Computed values

r²SCAN predicts that tetragonal BaSr₂Ag₂ [P4/mbm] has a B_0 of 23 GPa.